| Formula | System | Theory | Remark | NH3 uptake energy of the bare film, normalised to the number of charge pairs placed on its faces (negative if favourable) [eV] |
|---|---|---|---|---|
| freestanding (001)-oriented ZrO2 thin film 6 cation layers thick, cut from the ferroelectric orthorhombic Pca2_1 phase | polar axis c, with 1 × (NH2⁻ added on the positive face and H⁺ added on the negative face) per 27 Å² cell | HSE06 on r²SCAN+rVV10 geometries | not checked against measurements; rough, as the bare film leaves this phase | 0.184 |